DFT results

r²SCAN+D3(BJ) gives monoclinic ordered HfSSe0.5Te0.5 in Cm, monoclinic (pressure: 4 GPa) a calculated bandgap energy of 0.00 eV.
PBEsol+DMFT predicts that orthorhombic Mn-Co-Pd compound MnCo3Pd in Imm2, orthorhombic has a maximum PM-phase persistent d-shell moment of 1.827 μB, a max. instantaneous d moment of 2.680 μB and a quasiparticle mass enhancement factor m*/mb of 2.439.
PET-OMat-S (machine-learned potential) predicts that orthorhombic Co-Ir-Al compound Co2Ir3Al4 in Pmmm, orthorhombic has a volume per atom of 16.6 Å³ per atom.
DFT (LDA) gives NaMgSbI6 in P312 (remark: doubtful: it includes the strain energy of another functional's geometry) an enthalpy of formation of -1.11 eV per atom.
DFT-PBEsol gives orthorhombic ordered Cs2AuAs0.5Sb0.5 in Amm2, orthorhombic an enthalpy of formation of -0.49 eV per atom.
DFT-PBEsol predicts that rhombohedral lithium iridium tin oxide (LiIrSn2O6) in R3, rhombohedral (at the lattice parameters of LiIrPb2O6) has a DOS near EF (about ±0.2 eV) of 0.456 states/eV per atom, a shear modulus (VRH average) of 54.72 GPa, a modulus of elasticity (Hill average) of 128.0 GPa, a C11 of 169.0 GPa, a C12 of 39.06 GPa and a C13 of 27.96 GPa.
DFT-r2SCAN predicts that trigonal Ni-Au-Co-Sn compound Ni8AuCoSn2 in P3m1, trigonal has a magnetic moment of 0.24 μB per atom.
DFT-HSE06 predicts that cubic calcium boride (CaB6) in Pm-3m, cubic has a calculated bandgap energy of 0.41 eV. As measured, it has a band gap of 1.0 eV (at X point, approximate, ARPES).
MACE-MPA-0 (machine-learned potential) predicts that tetragonal Nb-Pt-Zn compound NbPt5Zn2 in I4/mmm, tetragonal (-3% biaxial strain in (001), no Poisson relaxation) has a ΔE vs. the undeformed cell of 45.95 meV atom⁻¹ and an avg. in-plane stress (+ = tension) of -17.72 GPa.
HSEsol gives cubic Li-Al compound LiAl2 in Fm-3m, cubic a calculated bandgap energy of 0.00 eV.
HLE16 gives orthorhombic In6S2OSe6 in Imm2, orthorhombic an electron band mass of 0.34 m₀.
r²SCAN+rVV10 gives orthorhombic FeC4O4 in Ibam, orthorhombic (uniaxially strained by -1% along [100]) (remark: doubtful) an electron band mass of 7.09 m₀.
PET-OMat-S (machine-learned potential) predicts that Ca2BO3F in R-3c has a shear modulus (VRH average) of 8.52 GPa, a modulus of elasticity (Hill average) of 24.25 GPa, a C11 of 78.17 GPa, a C12 of 39.69 GPa, a C13 of 41.71 GPa and a C33 of 69.35 GPa.
BEEF-vdW predicts that tetragonal BiGd4SbN4 in P4/mmm, tetragonal has a DOS near EF (about ±0.2 eV) of 0.552 states/eV per atom, a spin polarization P close to the Fermi level of 45.51 % and a largest local spin magnetic moment μ_spin of 6.675 μB.
PET-MAD-S 1.6 (machine-learned potential) predicts that La2SSe2 in C2/m (remark: without LO-TO splitting) has a highest optical phonon frequency at Γ of 230 1/cm.
DFT-r2SCAN predicts that ZnPbH6 in R-3m has a DOS near EF (about ±0.2 eV) of 0.179 states/eV per atom.